optB88-vdW//rev-vdW-DF2 predicts that the reaction 2 Ru(chd)(CO)3(g) + 3/2 Si2H6(g) → Ru2Si3(s) + 2 C6H6(g) + 6 CO(g) + 13/2 H2(g) (chd: 1,3-cyclohexadiene) (remark: this method missed its lab check, putting depositions too far uphill) has an electronic reaction energy of 1.65 eV, a reaction free energy with each gas at 1 bar (200 °C) of -5.90 eV, a reaction free energy with each gas at 1 bar (300 °C) of -7.28 eV and a reaction free energy with each gas at 1 bar (400 °C) of -8.65 eV. optB88-vdW//rev-vdW-DF2 predicts that the reaction Co(acac)2(g) + 2/3 Si3H8(g) → CoSi2(s) + 3 C2H2(g) + 4 CO(g) + 20/3 H2(g) (acac: acetylacetonate) (remark: this method missed its lab check, putting depositions too far uphill) has an electronic reaction energy of 11.26 eV, a reaction free energy with each gas at 1 bar (200 °C) of 1.85 eV, a reaction free energy with each gas at 1 bar (300 °C) of 0.21 eV and a reaction free energy with each gas at 1 bar (400 °C) of -1.45 eV.